At the PBE0-D3(BJ)//ωB97X-D3(BJ) level, the insertion SiH2Cl2(g) + SiCl2(g) → SiH2ClSiCl3(g) (remark: the same calculation in ωB97M-V missed its lab check on activation energies) shows an activation enthalpy at 298 K relative to the separated reactants on the singlet surface of 18.1 kJ/mol.